Simulation summary

Q: What does r²SCAN+rVV10 give for the point defect Bi<sub>Sb</sub> in Hf10 Sb4 Sn1 V1 in #5 (substituted fraction x = 1/8) (remark: doubtful: it includes the strain energy of another functional's geometry)?
A: The substitutional energy is 0.99 eV.

Q: What does PET-MAD-S 1.6 (machine-learned potential) give for Si substituting for Al in Ti3ZnAl2 in P4/mmm (1 in 18)?
A: The substitutional energy is -0.40 eV.

Q: What does r2SCAN give for Ge4 Mo1 Ti1 in #31?
A: The volume is 16.2 Å³/atom.

Task: estimate the MACE-MPA-0 (machine-learned potential) result for Ba1 La1 Si2 in #63.
Answer: volume 28.7 Å³/atom

Q: What does HSE06 give for the (010) surface of Ga5PAs2Sb2 in Cm (4.1 Å film)?
A: The calculated energy band gap is 2.02 eV.

Task: estimate the SCAN result for the neutral point defect V<sub>Bi</sub> (site 1 of 2) in Bi2 Na1 O6 Ru1 in #146 (relative to the pure elements, supercell of 30 atoms) (remark: doubtful: it includes the strain energy of another functional's geometry).
Answer: defect formation energy 4.22 eV

Task: estimate the PBEsol result for the (0 1 0) face of Nb2 Se4 V1 in #12 (d<sub>slab</sub> = 6.9 Å) (remark: not the ground state).
Answer: net magnetic moment μ 0.37 μB/atom

Task: estimate the r2SCAN result for Ra substituting for Cs (site 2 of 2) in CsFeF4 in P4/nmm (1 in 4) (remark: not the ground state).
Answer: net spin magnetization integrated over the cell 19 μB and largest on-site spin moment 4.175 μB

Q: What does MACE-MPA-0 (machine-learned potential) give for La4PdPt3P2As2O4 in Fmm2?
A: The elastic Debye temperature θ<sub>D</sub> is 248.4 K.

Task: estimate the vdW-DF-cx result for the (10-10) face of Ca3 Ge1 In3 Pd2 in #189 (d<sub>slab</sub> = 13.1 Å) (remark: doubtful: it includes the strain energy of another functional's geometry).
Answer: surface energy γ 1.08 J m⁻²

Task: estimate the r²SCAN+SOC result for the (100) surface of PdAuAg4 in C2/m (17.0 Å film).
Answer: workfunction 4.18 eV

Q: What does PET-MAD-S 1.6 (machine-learned potential) give for C1 N2 Ti6 in #136?
A: The ΔH<sub>f</sub> is -1.27 eV per atom.

Q: What does r2SCAN give for the point defect Cr<sub>V</sub> (8-fold site) in Mg1 O10 V4 in #38 (with 12.5% chromium) (remark: doubtful: the average over energy may be far from the value at the Fermi level itself, and can even change the other way)?
A: The D(E) averaged from about 0.4 eV below to about 0.4 eV above E<sub>F</sub> is 0.167 states/eV per atom.

Q: What does r2SCAN give for the point defect Tl<sub>In</sub> in Al1 Ga1 In1 Sb3 in #3 (substituted fraction x = 1/4)?
A: The lattice constant a is 6.299 angstrom, the cell parameter along the b axis is 6.320 angstrom, the lattice constant c is 9.912 angstrom, the average distance from the impurity site to the 4 nearest atoms is 2.847 angstrom and the relative change in volume per atom is 0.441 %.

Task: estimate the HSE06 result for Ba2 Mn1 O6 Po1 in #225 (remark: not the ground state).
Answer: calculated energy band gap 1.21 eV

Q: What does MACE-MPA-0 (machine-learned potential) give for the neutral point defect V<sub>Sr</sub> in O3 Sr1 Tc1 in #74 (relative to the pure elements, supercell of 30 atoms)?
A: The defect formation energy is 4.28 eV.